Calculated properties

According to r2SCAN meta-GGA, PdInF6 (palladium indium fluoride) (space group P-1, No. 2) has an elastic tensor component C44 of 46.7 GPa, an elastic tensor component C55 of 35.8 GPa, an elastic tensor component C66 of 28.5 GPa, an elastic tensor component C14 of 19.6 GPa, an elastic tensor component C15 of -0.1 GPa and an elastic tensor component C16 of 3.8 GPa.
At the r2SCAN shifted to the HSE06 gap level, Na3Mg2NpO6 (space group C2/m) shows a refractive index n for 589 nm light polarised almost normal to the a–b plane of 1.77, a RI at 589 nm (vibration direction 7° from a) of 1.84 and an index of refraction along b at a wavelength of 589 nm of 1.85.
According to r2SCAN+rVV10, KZr2Te4 (potassium zirconium telluride) (space group C2/m, No. 12) has an average volume per atom of 34.7 Å3/atom.
According to r2SCAN meta-GGA, Ba2AgOsO6 (barium silver osmium oxide) (space group I4/m, No. 87) has an average volume per atom of 14.9 Å3/atom.